Computed values

With PBEsol, we obtain for the band of the symmetric Ru-C stretch of CH bonded to two C and Ru (mixed with the Ru-O stretch of OH bonded to Ru and Si; one mode per cell) at the reacting site before the step O-H* + O-Ru(C5H5)* → (O)2Ru* + CpH (earlier: RuCp2 binds at O-H and loses Cp as CpH) on amorphous SiO2 with 4.1 OH/nm² (1.5 nm² surface cell) (remark: such values missed their lab check in r2SCAN+rVV10; one small patch, and a learned potential made the glass; less sure, as it couples to atoms that were held) a band position (harmonic approximation) of 413 1/cm.
Calculations on the band of the C-H stretch of CH bonded to two C, Pt and Ru (4 modes per cell) at the reacting site after the step Pt(MeCp)Me3 → C9H15Pt* + H* (Pt(MeCp)Me3 dissociates at a C-H bond of the ring's methyl) on uncovered (0001) face of ruthenium (1.0 nm² surface cell) with PBEsol (remark: such values missed their lab check in r2SCAN+rVV10; the product may have lower forms) yield an intensity-weighted centroid of the harmonic frequencies of 3096 1/cm.
Calculations on a hydrogen interstitial defect complexed with titanium at the magnesium position in MgO (charge +1, C3v symmetry, local vibrational mode: the highest of 2, mainly a stretch of Ti-H) with HSE06 at r2SCAN's lattice yield a harmonic wavenumber ν̃ of 2174 1/cm.
With r2SCAN, we obtain for a beryllium interstitial defect complexed with boron at the gallium position in GaN (charge +2, Cs symmetry, local vibrational mode: the highest of 13, mainly a stretch of N-B) a harmonic wavenumber ν̃ of 1122 1/cm, a harmonic LVM frequency for ¹⁰B instead of ¹¹B at the defect B site of 1159 1/cm and a mode wavenumber in the harmonic approximation (one N 1.46 Å from the defect's B labelled as ¹⁵N rather than ¹⁴N) of 1114 1/cm.